(100)-oriented YB surface in Cmcm, No. 63, slab thickness = 3.5 Å; r2SCAN+D3(BJ) (remark: doubtful); density of states within about 0.2 eV of the Fermi level 0.478 states/eV per atom
(110)-oriented Sr₄Mg₃Zn₂ surface in C2/m, No. 12, slab thickness = 17.0 Å; r²SCAN; work function 2.6 eV
Mg₆La₂Si₃ in P31m, No. 157, neutral point defect Va_La, 66-atom supercell; vdW-DF2; density of states within about 0.4 eV of the Fermi level 0.300 states/eV per atom
(010)-oriented In₂B₂As₃Sb surface in Cm, No. 8, slab thickness = 3.7 Å; optB88-vdW; ionization energy 5.1 eV
Sc3MnAl3Si2 in P-62m, (10-10) surface, 11.4 Å film; GGA-PBEsol (remark: not the ground state); calculated band gap 0.0 eV
ScSbSeTe₂ in C2/m, No. 12, atomically thin sheet, 2-layer slab; r2SCAN+D3(BJ); mean electron mass 0.43 m_e
(001)-oriented V₇W₂Mo₂ surface in C2/m, No. 12, slab thickness = 5.7 Å; r2SCAN+rVV10; density of states within about 0.2 eV of the Fermi level 0.996 states/eV per atom
Nb₃Se₄ in P6₃/m, No. 176; r²SCAN; lattice constant a 10.12 Å; lattice constant c 3.477 Å; vs experiment: a = 10.012, c = 3.471 Å (Nb3Te4 type)